Calculated properties

compound	symmetry	case	method	remark	result
mu-Ta<sub>6</sub>Co<sub>7</sub>	-	-	EAM (force field)	without LO-TO splitting	top zone-centre optical mode 367 cm-1
Sc<sub>2</sub>Zn (100) surface	Pnma	d<sub>slab</sub> = 12.3 Å	DFT (r2SCAN)	-	electronic density of states near the Fermi level (within about 0.2 eV) 0.745 states/eV per atom
FeCo<sub>4</sub>Ni (11-20) surface	P3m1	d<sub>slab</sub> = 7.4 Å	MEAM (force field)	-	surface energy 2.11 J/m²
IrCo<sub>2</sub>Ni	P4/mmm	-	PBEsol+DMFT	-	largest paramagnetic-state d-shell local moment at long times 0.887 Bohr magnetons; largest instantaneous d-shell magnetic moment 1.671 Bohr magnetons